Computed values

mBJ predicts that 15R-SiC ((0001) biaxial strain, ε = -0.5%) has a calculated band gap of 2.9 eV. Experiment gives unstrained SiC (15R, R3m) a band gap of 2.95 eV (300 K, exciton energy gap, binding energy not added).